Calculated properties

When PbZn2AgBa [Imm2] is calculated with PET-MAD-S 1.6 (machine-learned potential), the average volume per atom is 25.4 Å³ per atom.